r2SCAN+D3(BJ) run on orthorhombic NaCN4H3O in Pmma, atomically thin sheet, 1 layer finished: cleavage energy = 0.93 J/m2
DFT-r2SCAN run on hexagonal Ca5MgSe6 in P-62m finished: hole mass (harmonic mean over directions) = 0.458 m_e
DFT-PBEsol run on rhombohedral ZnAl4As4Se in R3m finished: volume = 22.8 Å³/atom
r2SCAN+SOC run on hexagonal Ta2BP(11-20) slab in P6_3/mmc, 6.6 Å film (remark: doubtful: it includes the strain energy of another functional's geometry) finished: surface energy = 3.21 J/m2
r2SCAN+D3(BJ) run on WMoS2Te2 in P21/m, Sb substituting for Mo, 1 in 4 finished: substitution energy = 3.92 eV
HISS run on cubic CsBH4(001) slab in F-43m, 7.2 Å film finished: calculated band gap = 7.20 eV
PET-MAD-S 1.6 (machine-learned potential) run on monoclinic BaZnP in C2/m (remark: without LO-TO splitting) finished: top optical phonon = 284 cm-1
DFT-HSE06 run on cubic spinel ZnGa2O4, Rh_Zn center, 12.5% Rh finished: calculated widest gap near the Fermi level = 3.039 eV, calculated gap between filled and empty levels = 3.039 eV, net spin moment of the cell = 3 μB, largest spin moment on one atom = 2.082 μB
HSE12s run on trigonal NaTl2CrCl6(10-10) slab in P-3m1, 6.0 Å film finished: net moment = 0.30 μB/atom
r2SCAN+rVV10 run on hexagonal Pt3Ag in P-6m2, C_i^0 center, 36-atom cell, Pt-rich (remark: doubtful: it includes the strain energy of another functional's geometry) finished: defect formation energy = 1.32 eV
DFT-r2SCAN run on VO2 in I4/m, (100) surface, 10.0 Å film finished: work function = 5.91 eV; vs measured: VO2 (P21/c): work function 4.81 eV
DFT-PBEsol run on In3GaAs4 in Amm2 finished: energy of mixing from InAs and GaAs in the P42/mnm structure = 15.38 meV/atom
DFT-HSE06 run on cubic ZrCuGa in F-43m, Vac_Zr^0 center, 48-atom cell, from the pure elements (remark: doubtful: it includes the strain energy of another functional's geometry) finished: defect formation energy = 4.05 eV
OFR2 run on orthorhombic SrPtAl3 in Fmm2 finished: density of states within about 0.4 eV of the Fermi level = 0.458 states/eV per atom
vdW-DF-C09 run on CaCuO2 in P4/mmm, Sc substituting for Cu, 1 in 8 finished: density of states within about 0.4 eV of the Fermi level = 0.153 states/eV per atom
DFT-PBEsol run on monoclinic Nb2Mo2CN3(110) slab in P2/m, 7.6 Å film finished: work function = 3.74 eV
DFT-PBEsol run on Zr2WSi2 in P4/mbm, neutral Zr vacancy, 30-atom cell, from the pure elements finished: defect formation energy = 4.67 eV
DFT-r2SCAN run on orthorhombic Ti3Pd5 in Ibam, Vac_Ti^0 center (next to 10 Pd and 2 Ti), 32-atom cell finished: density of states within about 0.4 eV of the Fermi level = 0.728 states/eV per atom
DFT-HSE06 run on tetragonal Al2TeSe4 in I4/m finished: volume = 26.9 Å³/atom
r2SCAN+D3(BJ)-ATM run on Ca2Ag6Zn in P-3m1, (0001) surface, 12.1 Å film finished: surface energy = 0.92 J/m2
DFT-r2SCAN run on trigonal Co5Ag2Cu in P3m1, Cd_Ag center (next to 6 Ag and 6 Co), 12.5% Cd finished: density of states within about 0.4 eV of the Fermi level = 0.649 states/eV per atom, spin polarisation near the Fermi level = -57.12 %, net spin moment of the cell = 36.41 μB, largest spin moment on one atom = 2.058 μB
WC run on Pb3S2Se in P21/m, (010) surface, 9.0 Å film (remark: doubtful: the cells may differ in a second way, such as a distortion that only some of them made, so their differences needn't come from the stated change) finished: calculated band gap = 0.91 eV
OFR2 run on Lu4Zr3TiO14 in R-3m (remark: doubtful: it includes the strain energy of another functional's geometry) finished: energy of formation = -3.50 eV/atom
PBEsol+DMFT run on pyrite-type PdN2 in Pa-3, Ir substituting for Pd, 1 in 16 finished: largest lasting moment of a d shell in the paramagnet = 0.034 μB, largest instantaneous moment of a d shell = 0.980 μB
DFT-PBEsol run on monoclinic CaWO4 in C2/c, Ta_Ca center, 1 in 4 (remark: doubtful: it relaxed to a cell whose proportions differ from the given one's by over 8%) finished: substitution energy = 4.85 eV
MGGAC run on monoclinic SnPt2S6 in C2/m finished: mean electron mass = 0.68 m_e
rVV10 run on 2H-MoTe2 in P6_3/mmc, Li_Mo center, 1 in 8 finished: substitution energy = 1.43 eV
HSE03 run on hexagonal GdCuCd(10-10) slab in P-62m, 12.8 Å film finished: density of states within about 0.2 eV of the Fermi level = 0.702 states/eV per atom, spin polarisation near the Fermi level = 28.99 %, largest spin moment on one atom = 7.417 μB
OFR2 run on Y3Pt2Au3 in P31m, neutral Pt-on-Au antisite, 24-atom cell finished: density of states within about 0.4 eV of the Fermi level = 0.535 states/eV per atom
DFT-PBEsol run on HfZr2N in R-3m, (11-20) surface, 4.8 Å film finished: work function = 3.30 eV
DFT-PBEsol run on CuGaTe2 in P3m1 finished: bulk modulus = 54 GPa; vs measured: CuGaTe2 (chalcopyrite, I-42d): bulk modulus 44 GPa
HISS run on rhombohedral Mn2AuN(11-20) slab in R-3m, 4.3 Å film finished: net moment = 2.13 μB/atom